[RPBE//rev-vdW-DF2] loss of one Br atom from adsorbed ZnBr2 to the Mo(110) surface, leaving ZnBr* and Br* (remark: no saddle, as the path falls straight to the products; a reactant or product has no intact minimum): energy of the highest point on the proposed path relative to the gas-phase reactant = -1.78 eV